Simulation summary

When RhPdZnGa (P4mm) is calculated with PET-OMat-S (machine-learned potential), the bulk modulus is 153 GPa.